Calculated properties

[DFT (PBEsol)] Bi₃Ag₂Au₄ (C2/m): compression modulus = 94 GPa
[MACE-MPA-0 (machine-learned potential)] Fe3Co3Pt4 (P3m1): compression modulus = 200 GPa
[SevenNet-0 (machine-learned potential)] Pt₄Ir₃ (Imm2): compression modulus = 267 GPa
[PET-OMat-S (machine-learned potential)] Sn₄Pt (P3₁21): compression modulus = 60 GPa
[SevenNet-l3i5 (machine-learned potential)] CoCr₄Zr (P4/mmm): compression modulus = 203 GPa
[SevenNet-0 (machine-learned potential)] PbYb₃C (Pm3̄m) (remark: doubtful: the cell is unstable against strain in DFT): compression modulus = 37 GPa
[MACE-MPA-0 (machine-learned potential)] Au₂SrBa₃O (P1): compression modulus = 28 GPa
[SevenNet-0+D3(BJ) (machine-learned potential)] ordered AlAs₀.₂Sb₀.₈ (I4̄): compression modulus = 57 GPa
[SevenNet-0 (machine-learned potential)] BaSbH (P1): compression modulus = 27 GPa
[EAM (force field)] CoPt3 (P4/nmm): compression modulus = 244 GPa
[MACE-MPA-0+D3(BJ) (machine-learned potential)] Na₂CsAsO₄ (I4̄2m): compression modulus = 46 GPa
[PET-OMat-S (machine-learned potential)] AuPdHf (I4mm): compression modulus = 158 GPa